iridium germanide (IrGe2) (Fm-3m), (110) slab, t_film = 8.4 Å by PBEsol → work function 4.79 eV
intermetallic CaLaRu2Sn2 (P4mm), substitutional Bi impurity at the Sn site (Bi_Sn) (site 2 of 2), substitution level 1/8 by HSE06 (remark: doubtful: it includes the strain energy of another functional's geometry) → substitution energy 0.26 eV
barium copper oxide (Ba2CuO3) (Immm), substitutional P impurity at the Cu site (P_Cu), dopant: P, 20% by r²SCAN (remark: doubtful: the average over energy may be far from the value at the Fermi level itself, and can even change the other way) → density of states within about 0.4 eV of the Fermi level 0.125 states/eV per atom
intermetallic Sc3IrGa2Al3, (10-10) film, film thickness ~12 Å, plane indexed on the ordered lattice, Sn replacing the outermost Ga atoms by BEEF-vdW → calculated band gap 0.00 eV
ordered Ga0.4Al0.6P (100) surface (C2), t_film = 17.3 Å by r²SCAN → electron affinity 4.53 eV
Hf2TaMoSi2 (Pmc21) by r²SCAN → density of states within about 0.4 eV of the Fermi level 0.265 states/eV per atom
Ga5AlSn (P4/mmm), In substituting for Sn, 1 in 4 by r²SCAN → substitution energy -0.21 eV
HfTe3Se (Ama2) by r²SCAN → transverse speed of sound in a polycrystal 1.885 km/s, elastic Debye temperature 198.1 K
TiPdSi (Pnma), Mo substituting for Ti, 12.5% Mo by r2SCAN+D3(BJ)-ATM → calculated gap between filled and empty levels 0.000 eV
In3Al2As4Sb (Imm2) by r²SCAN → hole mass (harmonic mean over directions) 0.128 m_e
KBiSSe (R3m) by PBEsol → calculated widest gap near the Fermi level 1.267 eV, calculated gap between filled and empty levels 1.267 eV
AlInGa2P3Sb (Pm) by optB88-vdW (remark: doubtful: it includes the strain energy of another functional's geometry) → energy of mixing from In2Ga2P3Sb and Al2Ga2P3Sb in the R3m structure -1.305 meV/atom